DFT results

Compound  Space group  Case  Method  Remark  Result
orthorhombic Ca$_2$Ni$_2$Zn intermetallic  Immm  -  DFT-LDA  -  electronic density of states near the Fermi level (within about 0.2 eV) 0.528 states/eV per atom
rhombohedral chromium gallium nitride Cr$_2$GaN (11-20) surface  R3m  film thickness 8.5 Å  DFT (PBEsol)  doubtful  electronic density of states near the Fermi level (within about 0.2 eV) 0.788 states/eV per atom; spin polarization near the Fermi level 2.78 %
FePt3Ga  C2/c  (100) surface, 6.5 Å film  DFT (PBEsol)  -  electronic density of states near the Fermi level (within about 0.2 eV) 0.637 states/eV per atom; largest local spin magnetic moment μ$_{spin}$ 3.181 Bohr magnetons
orthorhombic CaNiIn$_2$ intermetallic  Cmcm  (001) facet, film thickness 3.8 Å  r2SCAN+rVV10  -  electronic density of states near the Fermi level (within about 0.2 eV) 1.040 states/eV per atom
tetragonal MnFe$_3$Ni intermetallic  I4mm  (110) facet, film thickness 5.9 Å  DFT (PBEsol)  doubtful  electronic density of states near the Fermi level (within about 0.2 eV) 1.268 states/eV per atom; spin polarization near the Fermi level -44.69 %; largest local spin magnetic moment μ$_{spin}$ 2.772 Bohr magnetons
orthorhombic Sc$_2$Ru$_3$In intermetallic  Cmmm  -  MS-B86bl  -  electronic density of states near the Fermi level (within about 0.2 eV) 0.931 states/eV per atom
orthorhombic hafnium zirconium titanium nitride HfZr$_2$Ti$_2$N$_5$  Immm  -  r2SCAN+SOC  -  electronic density of states near the Fermi level (within about 0.2 eV) 0.404 states/eV per atom
tetragonal Ag$_7$Cu$_3$ intermetallic  P4mm  (110) facet, film thickness 8.0 Å  DFT (PBEsol)  doubtful  electronic density of states near the Fermi level (within about 0.2 eV) 0.271 states/eV per atom
trigonal Rh$_2$Co$_3$Ni intermetallic  P3m1  (11-20) facet, film thickness 7.7 Å  r2SCAN meta-GGA  -  electronic density of states near the Fermi level (within about 0.2 eV) 1.002 states/eV per atom; spin polarization near the Fermi level -37.52 %; largest local spin magnetic moment μ$_{spin}$ 2.167 Bohr magnetons
YbFe4Ge2  P42/mnm  (001) surface, 9.4 Å film  DFT (PBEsol)  doubtful  electronic density of states near the Fermi level (within about 0.2 eV) 1.308 states/eV per atom
IrNi$_4$ intermetallic  -  (100) surface slab, thickness ≈ 8 Å, indexed as {310} in the underlying cubic cell, Pt substituted for the outermost Ni  DFT (PBEsol)  -  electronic density of states near the Fermi level (within about 0.2 eV) 1.654 states/eV per atom; spin polarization near the Fermi level -13.89 %; largest local spin magnetic moment μ$_{spin}$ 0.600 Bohr magnetons
hexagonal Mn$_4$GaC$_2$As (11-20) surface  P-6m2  film thickness 5.8 Å  DFT-LDA  -  electronic density of states near the Fermi level (within about 0.2 eV) 0.777 states/eV per atom; spin polarization near the Fermi level -34.05 %; largest local spin magnetic moment μ$_{spin}$ 2.356 Bohr magnetons